Task: estimate the DFT-r2SCAN result for NiCoO₂ (R3̄m) (+3.6% biaxial (0001) strain at constant perpendicular cell length).
Answer: mean density of states in a window of roughly ±0.2 eV centred on E_F 0.231 states/eV per atom, mean magnitude of the group velocity on the Fermi surface 3.700 10⁵ m/s, E_strained − E_unstrained 30.72 meV atom⁻¹ and mean biaxial stress (tension positive) 13.42 GPa